Simulation summary

free-standing h-BN monolayer with one O2 molecule on it and a four-atom pore (one N and its three neighbours removed) whose 6 edge atoms are replaced by O by r2SCAN+rVV10 => ΔZPE at the permeation transition state relative to the gas phase 0.056 eV
one Ar atom on free-standing graphene with a six-atom hole (one ring) by r2SCAN+rVV10 => ΔZPE at the permeation transition state relative to the gas phase 0.017 eV